{"formula": "Pd3Rh", "sg": "Pm-3m", "xc": "rev-vdW-DF2", "electronic density of states near the Fermi level (within about 0.2 eV) [states/eV per atom]": 1.877}
{"formula": "Ir3Zn", "sg": "Pmmm, no. 47", "xc": "SevenNet-0 (machine-learned potential)", "remark": "without LO-TO splitting", "top zone-centre optical mode [cm-1]": 172}
{"formula": "Mg3ZnSe4", "sg": "Amm2, no. 38", "case": "+1% biaxial strain in the (010) plane", "xc": "r2SCAN", "remark": "without LO-TO splitting", "top zone-centre optical mode [cm-1]": 310}
{"formula": "MgPt2Zn2Ga2", "sg": "R-3m, no. 166", "xc": "PBEsol", "mean atomic volume [Å^3/atom]": 15.7}
{"formula": "Ir2Si", "sg": "I4/mmm, no. 139", "case": "on the lattice of Pt2Si", "xc": "PET-OMat-S (machine-learned potential)", "remark": "without LO-TO splitting", "top zone-centre optical mode [cm-1]": 333}
{"formula": "Mg6In2N", "sg": "Fm-3m, no. 225", "xc": "PBEsol", "heat of formation [eV/atom]": -0.27}
{"formula": "Ba4Zn", "sg": "I4/m, no. 87", "xc": "optB88-vdW", "mean atomic volume [Å^3/atom]": 49.4}
{"formula": "Ti3CuB4", "sg": "Pmmm", "xc": "PET-OMAD-S (machine-learned potential)", "heat of formation [eV/atom]": -0.86}
{"formula": "Cd4MgS3Te2", "sg": "R3m, no. 160", "xc": "PBEsol", "heat of formation [eV/atom]": -0.64}
{"formula": "K2SeSO5", "sg": "P1, no. 1", "xc": "evGW0@r2SCAN", "calculated minimum vertical band gap [eV]": 7.566}
{"formula": "BaCuYSe3", "sg": "P21/m, no. 11", "xc": "PBEsol", "mean bond length between the Y site and its 6 nearest neighbours [angstrom]": 2.839}
{"formula": "YZn2Al2", "sg": "I4/mmm, no. 139", "xc": "PET-OMat-S (machine-learned potential)", "lowest optical-branch frequency at the BZ center (negative for an imaginary mode) [cm-1]": 100.6}
{"formula": "SbInO3", "sg": "R3c", "xc": "WC", "calculated band gap [eV]": 2.98}
{"formula": "CsLu2F7", "sg": "Cmmm, no. 65", "xc": "PBEsol", "direction-averaged optical dielectric constant": 2.374, "mean long-wavelength refractive index": 1.541}
{"formula": "Cs2KMoF6", "sg": "Fm-3m, no. 225", "xc": "HSE06", "magnetic moment [μB/atom]": 0.30}
{"formula": "Cd8S6SeTe", "sg": "R3m", "xc": "HSEsol", "calculated minimum vertical band gap [eV]": 0.400}
{"formula": "Cd5Sn3Se8", "sg": "R-3m, no. 166", "case": "+3% biaxial strain in the (0001) plane", "xc": "PBEsol", "electronic density of states near the Fermi level (within about 0.4 eV) [states/eV per atom]": 0.153, "strain energy [meV/atom]": 11.28, "avg. in-plane stress (+ = tension) [GPa]": 2.506}
{"formula": "V2Ru3In", "sg": "P4/mmm", "xc": "HSE06", "electronic density of states near the Fermi level (within about 0.2 eV) [states/eV per atom]": 0.620, "Voigt–Reuss–Hill shear modulus [GPa]": 95.16, "aggregate Young's modulus Y (VRH) [GPa]": 248.2, "elastic modulus C11 [GPa]": 363.9, "elastic modulus C12 [GPa]": 170.9, "elastic modulus C13 [GPa]": 147.6}
{"formula": "Mg2Zn3SSe4", "sg": "R3m, no. 160", "xc": "PBEsol", "conduction-band effective mass [m0]": 0.14}
{"formula": "ScTiCo4", "sg": "F-43m, no. 216", "xc": "optB88-vdW", "electronic density of states near the Fermi level (within about 0.2 eV) [states/eV per atom]": 1.119}
{"formula": "BaPtH4", "sg": "Immm, no. 71", "xc": "MS2", "conduction-band effective mass [m0]": 0.34}
{"formula": "RbY2TlTe4", "sg": "P-6m2", "xc": "PBEsol", "direction-averaged hole mass m_h (harmonic mean) [m0]": 0.445, "Voigt–Reuss–Hill shear modulus [GPa]": 18.54, "aggregate Young's modulus Y (VRH) [GPa]": 46.74, "elastic modulus C11 [GPa]": 53.35, "elastic modulus C12 [GPa]": 20.41}
{"formula": "Y2ZnNi3", "sg": "R-3m, no. 166", "xc": "PBEsol", "elastic modulus C33 [GPa]": 183.7, "elastic modulus C44 [GPa]": 28.20, "VRH Poisson's ratio": 0.333, "longitudinal wave velocity of the polycrystalline aggregate [km/s]": 4.858, "transverse wave speed c_T in a polycrystalline solid [km/s]": 2.429, "Debye characteristic temperature from elastic data [K]": 325.1}
{"formula": "IrSn", "sg": "Cmcm, no. 63", "xc": "PBEsol", "electronic density of states near the Fermi level (within about 0.4 eV) [states/eV per atom]": 0.440, "maximum phonon frequency at Γ (simulation cell) [cm-1]": 206.3}